Simulation summary

- the reaction Ru(PhEt)(chd)* → Ru(cyclo[CH2CHCHCHCHCH])(PhEt)* + H* on Ru(10-15) precovered with 5.9 CO per nm², 1.69 nm² cell, PhEt: ethylbenzene, chd: 1,3-cyclohexadiene: rev-vdW-DF2 (remark: this method missed its lab check on clean surfaces' barriers) energy of the transition state relative to the gas-phase reactant -4.11 eV, energy of the transition state less that on the clean surface, both relative to the gas 1.15 eV
- the reaction RhF6* → RhF5* + F* on Si-terminated MnP-type RhSi(011) (axes b < a < c) precovered with 7.6 CH3 per nm², 1.58 nm² cell: rev-vdW-DF2 (remark: this method missed its lab check on clean surfaces' barriers; the layer rearranges into a higher form than its reference, and a lower one may exist; the search may have missed a lower arrangement of the layer; any barrier to entering the layer is left out) energy of the transition state relative to the gas-phase reactant -4.50 eV
- the reaction Ir(CH2CHCH2)(CO)3* → Ir(CH2CHCH2)(CO)2* + CO* on Ir(111) precovered with 7.4 O per nm², 1.61 nm² cell: RPBE//rev-vdW-DF2 energy of the transition state relative to the gas-phase reactant -0.17 eV
- the reaction NH3* → NH2* + H* on Rh(211) precovered with 1.7 hfac per nm², 1.78 nm² cell, hfac: hexafluoroacetylacetonate: RPBE//rev-vdW-DF2 (remark: the layer has a lower arrangement that the search missed; the search may have missed a lower arrangement of the layer; any barrier to entering the layer is left out) energy of the transition state relative to the gas-phase reactant 0.18 eV
- dissociation of adsorbed HCl into adsorbed Cl and H on the Si-terminated (112) surface of tetragonal WSi2 at an initial nitrogen coverage of 7.2 atoms/nm², 1.24 nm² cell: rev-vdW-DF2 (remark: this method missed its lab check on clean surfaces' barriers; the saddle has no imaginary mode on a rigid slab; the surface itself rearranges; any barrier to entering the layer is left out) energy of the transition state relative to the gas-phase reactant -0.20 eV
- the reaction AlCl3* → AlCl2* + Cl* on Al/Sc-terminated Al3Sc(111) precovered with 3.0 (Cp) per nm², 2.03 nm² cell: RPBE//rev-vdW-DF2 (remark: the saddle has no imaginary mode on a rigid slab; the surface itself rearranges; may include a further rebuilding of the surface) energy of the transition state relative to the gas-phase reactant 0.44 eV
- the reaction Ru(acac)2(CO)2* → Ru(CH3C(O)CC(CH3)O)(acac)(CO)2* + H* on Al-terminated RuAl(100) precovered with 1.9 acac per nm², 1.61 nm² cell, acac: acetylacetonate: optB88-vdW//rev-vdW-DF2 (remark: the same calculation in rev-vdW-DF2 missed its lab check on clean surfaces' barriers; any barrier to entering the layer is left out) energy of the transition state relative to the gas-phase reactant -3.64 eV
- the reaction SiH2I2* → SiHI2* + H* on Si-terminated TaSi2(10-12) precovered with 7.9 CH3 per nm², 1.53 nm² cell: r2SCAN+rVV10//rev-vdW-DF2 (remark: the same calculation in rev-vdW-DF2 missed its lab check on clean surfaces' barriers; the layer has a lower arrangement that the search missed; the surface itself rearranges; the saddle is mainly another motion than the bond's breaking) energy of the transition state relative to the gas-phase reactant 0.07 eV
- SiH3N(CH3)2* → SiH2N(CH3)2* + H*, Co/Si-terminated CoSi(100), 3.2 Me-amd nm⁻² precoverage, 1.56 nm² cell, Me-amd: N,N'-dimethylacetamidinate: optB88-vdW//rev-vdW-DF2 (remark: the same calculation in rev-vdW-DF2 missed its lab check on clean surfaces' barriers; the layer has a lower arrangement that the search missed; any barrier to entering the layer is left out) energy of the transition state relative to the gas-phase reactant -0.31 eV
- reaction Co(tmeda)Cl2* → Co(CH3N(CH2)CH2CH2N(CH3)CH3)Cl2* + H* on Si-terminated CoSi2(111) precovered with 6.1 Co per nm², 1.49 nm² cell, tmeda: tetramethylethylenediamine: RPBE//rev-vdW-DF2 (remark: the barrier may be too high, as the path starts above the reactants' lowest state) energy of the transition state relative to the gas-phase reactant 0.95 eV
- the reaction CH3CH(CH3)OH* → CH3C(CH3)OH* + H* on Mo(110) precovered with 2.3 (Cp) per nm², 1.75 nm² cell: rev-vdW-DF2 (remark: this method missed its lab check on clean surfaces' barriers; any barrier to entering the layer is left out) energy of the transition state relative to the gas-phase reactant 0.13 eV
- reaction Ti(N(CH3)2)2Cl2* → Ti(N(CH3)2)2Cl* + Cl* on Al-terminated γ-TiAl(110) precovered with 17.5 Al per nm², 1.37 nm² cell: RPBE//rev-vdW-DF2 energy of the transition state relative to the gas-phase reactant 0.58 eV, energy of the transition state less that on the clean surface, both relative to the gas 0.55 eV